Within LDA, WLuF6 (Fm-3m) is found to have a calculated bandgap of 0.0 eV. Within LDA+SOC, AlYSc2N4 (P3m1) is found to have a calculated bandgap of 1.8 eV. SbN9 (R-3) (at 6 GPa) was studied in evGW@r2SCAN, where its calculated bandgap equals 4.2 eV. Al2O3 (R3m) was studied in SCAN+rVV10, where its calculated bandgap equals 5.1 eV. When Al2O3 (sapphire, R-3c) is measured, the band gap is 9.0 eV. Within HSE06, MnSi2 (I4/mcm) is found to have a calculated bandgap of 0.0 eV. CsRbNa2Se2 (P4mm) was studied in DSH, where its calculated bandgap equals 3.9 eV. TiZrHf2N4 (Pmm2) was studied in HISS, where its calculated bandgap equals 0.0 eV. Al9LaSr2 (R-3m) (on the lattice of Ca2LaAl9) was studied in HSE06, where its calculated bandgap equals 0.0 eV.